Formula, Space group, System, Functional, Remark, Result
PbSi3C4, #8, -, PW91, -, electron band mass 0.46 m0
Bi2ScFeO6, #8, -, RPBE, doubtful: it includes the strain energy of another functional's geometry, formation energy per atom -1.6 eV/atom
Mo2S2SeTe, P3m1, -, PBE+D3(BJ), -, formation energy per atom -0.7 eV/atom
ordered In0.75Ga0.25N, #12, -, GLLB-SC, doubtful, hole effective mass mh* harmonically averaged over directions 0.636 m0
AuZn3, R-3m, -, PBE, -, compression modulus 103 GPa
Ca2SnPBr3, #123, "+1.5% uniaxial strain along [100], other dimensions held", r2SCAN, -, DOS within ~0.2 eV of EF 0.089 states/eV per atom; elastic strain energy 1.676 meV/atom; uniaxial stress (tension positive) 1.240 GPa
ordered W0.5Mo0.5Te2, #187, -, SevenNet-l3i5 (machine-learned potential), doubtful: it includes the strain energy of another functional's geometry, formation energy per atom -0.2 eV/atom
LuScTe2, #166, -, SCAN, -, DOS within ~0.2 eV of EF 0.631 states/eV per atom; ⟨vF⟩ 5.820 10⁵ m/s
TlInP2, R3m, -, PBEsol, -, average volume per atom 26 Å^3/atom
HfZr2TiS8, P-42m, -, PBEsol, doubtful, hole effective mass mh* harmonically averaged over directions 0.499 m0
Ni2Cu3Co3, #187, -, PET-OMat-S (machine-learned potential), without LO-TO splitting, highest phonon wavenumber at q = 0 (without LO–TO splitting) 312 cm-1
PbTiO2Te, #107, -, r2SCAN, -, average volume per atom 18 Å^3/atom